DFT results

r2SCAN+rVV10 gives the band of the bend of SiH bonded to three Si (8 modes per cell) beside the reacting site before the step GeCl4(g) → GeCl3* + Cl* (at two bonded surface atoms (bare Si and bare Si)) on otherwise H-covered Si(110) (1.3 nm² cell) an ω$_{harm}$ (lowest mode of the band) of 605 1/cm and a harmonic wavenumber of the highest mode in the band of 642 1/cm.